Crystal	Space group	Case	Method	Average S–Ga bond length over 3 bonds to the defect S [Å]
wurtzite gallium nitride	P6₃mc	S-Fe pair (S(N)–Fe(Ga)), charge +1, C3v symmetry	PBEsol at r2SCAN's lattice	2.257